compound & system & method & remark & result \\
\hline
the reaction SiH(CH3)2* → SiHCH3* + CH3* on Cu(111) & - & rev-vdW-DF2 & this method missed its lab check & activation barrier from the adsorbed reactant 1.25 eV \\
the reaction NH3* → NH2* + H* on Al-terminated Al3Ti(110) & - & optB88-vdW//rev-vdW-DF2 & the same calculation in rev-vdW-DF2 missed its lab check & activation barrier from the adsorbed reactant 1.16 eV; energy of the transition state relative to the gas-phase reactant 0.34 eV \\
elementary step CH$_2$CHCHCH* + * → CHCHCHCH* + H* on C54-TiSi$_2$(111) with Si termination & - & RPBE//rev-vdW-DF2 & the surface itself rearranges & activation barrier from the adsorbed reactant 1.14 eV \\
reaction Ta((CH3)3CN)(N(CH3)2)3* → Ta((CH3)3CN)(CH3NCH2)(N(CH3)2)2* + H* on N-terminated ε-TaN(10-11) & - & optB88-vdW//rev-vdW-DF2 & the same calculation in rev-vdW-DF2 missed its lab check & activation barrier from the adsorbed reactant 0.38 eV; energy of the transition state relative to the gas-phase reactant -3.93 eV \\
hydrogen transfer from adsorbed SiHI$_2$ to the Si-terminated (10$\bar{1}$1) surface of hexagonal MoSi$_2$ to form adsorbed SiI$_2$ & - & rev-vdW-DF2 & this method missed its lab check; the surface itself rearranges; an adsorbate has partly split; the saddle has no imaginary mode on a rigid slab; the barrier may be too low, as DFT didn't follow the whole path & activation barrier from the adsorbed reactant 0.14 eV \\
CH$_3$CH$_2$CH$_2$C* → CH$_3$CH$_2$CHC* + H* on Ru(10$\bar{1}$5) & - & r2SCAN+rVV10//rev-vdW-DF2 & the same calculation in rev-vdW-DF2 missed its lab check & activation barrier from the adsorbed reactant 0.43 eV \\
SiHCl$_2$* → SiHCl* + Cl* on Ir(111) & - & rev-vdW-DF2 & this method missed its lab check & activation barrier from the adsorbed reactant 0.28 eV \\
reaction CCHCHCCHC* → CHCCHCHC* + C* on Rh(111) precovered with 4.0 CO per nm² & surface cell area 1.01 nm² & optB88-vdW//rev-vdW-DF2 & the same calculation in rev-vdW-DF2 missed its lab check on clean surfaces' barriers & activation barrier from the adsorbed reactant 1.26 eV; reverse activation barrier from the separately adsorbed products 1.14 eV; energy of the transition state less that on the clean surface, both relative to the gas 0.06 eV \\
the reaction SiH3OC(CH3)(CHC(CH3)(O))* → SiH2OC(CH3)(CHC(CH3)(O))* + H* on Si-terminated CoSi2(111) & - & rev-vdW-DF2 & this method missed its lab check; a lower, chelated state may have been missed; the saddle is mainly another motion than the bond's breaking & activation barrier from the adsorbed reactant 0.26 eV \\
elementary step Al(C$_2$H$_5$)$_3$Cl* → Al(C$_2$H$_5$)$_3$* + Cl* at the Al/Ir-terminated (110) surface of IrAl & - & RPBE//rev-vdW-DF2 & a bond is so stretched that an adsorbate may be little more than its pieces & activation barrier from the adsorbed reactant 0.24 eV \\
cleavage of chlorine from surface-bound SiCl$_3$F, with SiCl$_2$F and Cl both staying adsorbed, on TaSi$_2$(10$\bar{1}$2) terminated by silicon & - & RPBE//rev-vdW-DF2 & the reactant is unbound in this method, so this means little & activation barrier from the adsorbed reactant 0.76 eV \\
CH$_2$NH* ⟶ CH$_2$N* + H* at the Al-terminated (110) facet of γ-phase TiAl & - & rev-vdW-DF2 & this method missed its lab check & activation barrier from the adsorbed reactant 0.49 eV; energy of the transition state relative to the gas-phase reactant -1.15 eV \\
P2(ads) → 2 P(ads) on mixed-terminated (Al/Rh) RhAl(110) & - & RPBE//rev-vdW-DF2 & an adsorbate's atoms are at most weakly bonded to each other & activation barrier from the adsorbed reactant 0.86 eV \\
the reaction ScHCp2* → ScCp2* + H* on Al/Sc-terminated Al3Sc(111) & - & rev-vdW-DF2 & this method missed its lab check & activation barrier from the adsorbed reactant 0.17 eV \\
elementary step CH$_3$N(CH$_3$)CH$_2$CH$_2$NCH$_3$* → CH$_3$NCH$_2$CHN(CH$_3$)CH$_3$* + H* at the Ni/Si-terminated (111) surface of NiSi & - & RPBE//rev-vdW-DF2 & - & activation barrier from the adsorbed reactant 1.44 eV \\
Mo(CH$_3$)Cl* → Mo(CH$_3$)* + Cl* on Mo(321) & - & rev-vdW-DF2 & this method missed its lab check & activation barrier from the adsorbed reactant 0.07 eV \\
cleavage of hydrogen from surface-bound CH$_3$CH$_2$C, with CH$_3$CHC and H both staying adsorbed, on NiSi$_2$(111) terminated by silicon & - & RPBE//rev-vdW-DF2 & - & activation barrier from the adsorbed reactant 0.89 eV \\
the reaction MoI* → Mo* + I* on Mo/N-terminated β-Mo2N(001) & - & optB88-vdW//rev-vdW-DF2 & the same calculation in rev-vdW-DF2 missed its lab check & activation barrier from the adsorbed reactant 0.14 eV \\
cleavage of hydrogen from surface-bound SiHCl$_2$, with SiCl$_2$ and H both staying adsorbed, on Mo$_3$Si(110) terminated by silicon & - & optB88-vdW//rev-vdW-DF2 & the same calculation in rev-vdW-DF2 missed its lab check & activation barrier from the adsorbed reactant 0.45 eV \\
dissociation of adsorbed CH$_2$NH into adsorbed CH$_2$ and NH on Si-terminated ZrSi$_2$(021) (lattice parameters c < a < b) & - & rev-vdW-DF2 & this method missed its lab check & activation barrier from the adsorbed reactant 0.83 eV; energy of the transition state relative to the gas-phase reactant -1.11 eV \\
the reaction CH3C(O)CHC(CH2)O* → CH3CCHC(CH2)O* + O* on Sc/Si-terminated ScSi(010) (axes c < a < b) & - & optB88-vdW//rev-vdW-DF2 & the same calculation in rev-vdW-DF2 missed its lab check; the program warned about an electronic state; the surface itself rearranges & activation barrier from the adsorbed reactant 1.22 eV \\
surface reaction Al(C$_2$H$_5$)(CH$_3$)_ads → Al(CH$_3$)_ads + C$_2$H$_5$_ads on Al$_3$Ta(110), Al termination & - & RPBE//rev-vdW-DF2 & the top lies below the separated reactants or products & activation barrier from the adsorbed reactant 0.12 eV \\
elementary step CH$_3$* → CH$_2$* + H* at the N/Ti-terminated (100) surface of TiN & - & RPBE//rev-vdW-DF2 & a much lower path may exist & activation barrier from the adsorbed reactant 2.42 eV \\
Cl elimination from adsorbed cyclo[CH(SiCl$_3$)CHCHCHCH] to adsorbed cyclo[CH(SiCl$_2$)CHCHCHCH] plus adsorbed Cl on the Si-terminated NbSi$_2$(10$\bar{1}$2) surface & - & r2SCAN+rVV10//rev-vdW-DF2 & the same calculation in rev-vdW-DF2 missed its lab check; the surface itself rearranges & activation barrier from the adsorbed reactant 1.35 eV; energy of the transition state relative to the gas-phase reactant -0.21 eV \\
splitting of chemisorbed SiClF into adsorbed SiCl and a fluorine adatom on Si-terminated WSi$_2$(112) with the tetragonal structure & - & rev-vdW-DF2 & this method missed its lab check & activation barrier from the adsorbed reactant 0.74 eV \\
SiHF$_2$* → SiHF* + F* on W(110) & - & RPBE//rev-vdW-DF2 & - & activation barrier from the adsorbed reactant 0.30 eV \\